Computed values

crystal & case & functional & remark & result \\
\hline
Al segregant at the coincidence interface between Rh(111) and β-Si3N4(0001) & one impurity atom per 1.56 nm², near-coincidence match of 25:3 surface cells, in-plane rotation 30°, misfit accommodated by straining Si3N4 2% and 2% & r²SCAN & this method missed its lab check; an idealized interface, with no sites tried inside the Si3N4; the host has moments that may be an artifact; includes a transfer of charge that parted faces wouldn't have & Rice-Wang strengthening energy per solute atom (positive = strengthening, negative = embrittling), solute remaining on the Si3N4 surface 2.45 eV; change in Griffith work of interfacial separation due to the solute, per unit area, solute on the Si3N4 free surface after cleavage 0.25 J m⁻² \\
P segregated at the Σ7 (321)[-111] symmetric tilt grain boundary in fcc Ir & area per solute atom of 0.83 nm² & RPBE & only its sign in r2SCAN was checked against measurements & Rice-Wang change in work of separation per solute atom, solute at its most stable site on either fracture surface (negative if embrittling) -1.68 eV \\
Sb substituting for Si at the Σ5 (310)[001] symmetric tilt grain boundary in fluorite NiSi2 & area per solute atom of 0.92 nm² & RPBE & not checked against measurements; the fracture surfaces are metastable; the cut leaves faces that lie above the crystal's plain ones & Rice-Wang change in work of separation per solute atom, solute at its most stable site on either fracture surface (negative if embrittling) -1.48 eV \\
P occupying Sc sites at the coincidence-lattice interface of Al3Sc(111) against N-terminated TaN(0001) (WC structure) & one impurity atom per 0.87 nm², near-coincidence match of 1:4 surface cells, in-plane rotation 0°, misfit accommodated by straining TaN -1.6% and -1.6% & r²SCAN & this method missed its lab check; an idealized interface, with no sites tried inside the TaN; the conductor would break within itself first; the fracture surfaces are metastable & Rice-Wang strengthening energy per solute atom (positive = strengthening, negative = embrittling), solute remaining on the Al3Sc surface -0.44 eV; change in Griffith work of interfacial separation due to the solute, per unit area, solute on the Al3Sc free surface after cleavage -0.08 J m⁻² \\
P at the Σ3 (111)[1-10] symmetric tilt grain boundary of bcc Mo & area per solute atom of 0.69 nm² & r²SCAN & only its sign was checked against measurements & Rice-Wang change in work of separation per solute atom, solute at its most stable site on either fracture surface (negative if embrittling) -0.73 eV; change in work of separation per area, solute in the most favourable surface site on either side of the fracture -0.17 J m⁻² \\
Al at the coincidence boundary between Mo (001) and TiN (001) & one impurity atom per 0.79 nm², near-coincidence match of 8:9 surface cells, in-plane rotation 45°, misfit accommodated by straining TiN -0.7% and -0.7% & r²SCAN & this method missed its lab check; an idealized interface, with no sites tried inside the TiN & solute-induced change in the work of separation per solute atom in the Rice-Wang model, solute on the Mo side after fracture (negative = embrittling) -0.13 eV; change in work of separation per unit area (solute on the Mo fracture surface) -0.03 J m⁻² \\
Mn at the coincidence interface of Cu(111) with Si-terminated 3C-SiC(111) & one solute atom per 0.72 nm², matched at 13:9 surface cells, rotated by 13.9°, SiC strained by -1.4% and -1.4% & RPBE & the same calculation in r2SCAN missed its lab check; an idealized interface, with no sites tried inside the SiC; the conductor would break within itself first & solute-induced change in the work of separation per solute atom in the Rice-Wang model, solute on the Cu side after fracture (negative = embrittling) 0.37 eV \\
S substituting for Al at the Σ5 (310)[001] symmetric tilt grain boundary in CsCl-type NiAl & one solute atom per 0.78 nm² & RPBE & not checked against measurements; a lower, rearranged form isn't counted & Rice-Wang change in cleavage work per impurity atom (negative when embrittling), impurity left in place on cleavage -1.07 eV \\
Ti substituting for Al at the coincidence interface of NiAl(110) with O-terminated α-quartz SiO2(0001) & one solute atom per 1.74 nm², matched at 15:8 surface cells, rotated by 30°, SiO2 strained by 2.9% and 0.8% & r²SCAN & this method missed its lab check; an idealized interface, with no sites tried inside the SiO2; the partner has distorted; the conductor would break within itself first; the fracture surfaces are metastable; the bare oxygen-rich face may have a lower form & Rice-Wang strengthening energy per solute atom (positive = strengthening, negative = embrittling), solute remaining on the NiAl surface 0.96 eV; change in Griffith work of interfacial separation due to the solute, per unit area, solute on the NiAl free surface after cleavage 0.09 J m⁻² \\
S solute atom at a CSL interface of Cu(111) and Ru(0001) & areal solute density 1/0.72 nm⁻², commensurate 13:12 surface cells, θ = 16.1°, ε(Ru) = -2.7%, -2.7% & r²SCAN & this method missed its lab check; an idealized interface, with no sites tried inside the Ru; the conductor would break within itself first & solute-induced change in the work of separation per solute atom in the Rice-Wang model, solute on the Cu side after fracture (negative = embrittling) -1.62 eV; change in work of separation per unit area (solute on the Cu fracture surface) -0.36 J m⁻² \\
Re at the Mo(110)/Si-terminated 3C-SiC(111) coincidence interface & one impurity atom per 0.84 nm², near-coincidence match of 6:5 surface cells, in-plane rotation 19.5°, misfit accommodated by straining SiC 2.3% and 0.2% & r²SCAN & this method missed its lab check; an idealized interface, with no sites tried inside the SiC & solute-induced change in the work of separation per solute atom in the Rice-Wang model, solute on the Mo side after fracture (negative = embrittling) 0.05 eV; change in work of separation per unit area (solute on the Mo fracture surface) 0.01 J m⁻² \\
Cl substituting for Si at the coincidence interface of tetragonal MoSi2(110) with Ti(0001) & areal solute density 1/0.71 nm⁻², commensurate 4:9 surface cells, θ = 0.1°, ε(Ti) = 2.8%, 2.5% & r²SCAN & this method missed its lab check; an idealized interface, with no sites tried inside the Ti; a lower structure may exist; a lower, rearranged form isn't counted; the conductor would break within itself first & Rice-Wang strengthening energy per solute atom (positive = strengthening, negative = embrittling), solute remaining on the MoSi2 surface -2.88 eV; change in Griffith work of interfacial separation due to the solute, per unit area, solute on the MoSi2 free surface after cleavage -0.65 J m⁻² \\
sulfur atom replacing aluminum at the Σ3 [1-10](112) symmetric tilt grain boundary in IrAl of CsCl type & area per solute atom of 0.88 nm² & r²SCAN & not checked against measurements & Rice-Wang change in work of separation per solute atom, solute at its most stable site on either fracture surface (negative if embrittling) -2.55 eV; change in work of separation per area, solute in the most favourable surface site on either side of the fracture -0.47 J m⁻²; FS segregation energy of the solute from a substitutional site in bulk IrAl, minimum-energy site on either fracture surface (negative = bound) -4.34 eV \\
Mg at the Σ3 (112)[1-10] symmetric tilt grain boundary in fcc Al & one solute atom per 0.78 nm² & RPBE & only its sign in r2SCAN was checked against measurements & Rice-Wang change in cleavage work per impurity atom (negative when embrittling), impurity left in place on cleavage 0.01 eV \\
interstitial F at the coincidence interface of Al3Sc(111) with two sheets of graphene & one solute per 0.87 nm² of interface, 3:16 surface-cell match, rotation angle 30°, graphene under 1.8% and 1.8% in-plane strain & RPBE+D4 & the same calculation in r2SCAN missed its lab check; an idealized interface, with no sites tried inside the graphene & Rice-Wang strengthening energy per solute atom (positive = strengthening, negative = embrittling), solute remaining on the Al3Sc surface -0.20 eV \\
S at the Σ5 (310)[001] symmetric tilt grain boundary in fcc Cu & one solute atom per 0.81 nm² & r²SCAN & only its sign was checked against measurements & Rice-Wang change in work of separation per solute atom, solute at its most stable site on either fracture surface (negative if embrittling) -1.69 eV; change in work of separation per area, solute in the most favourable surface site on either side of the fracture -0.33 J m⁻² \\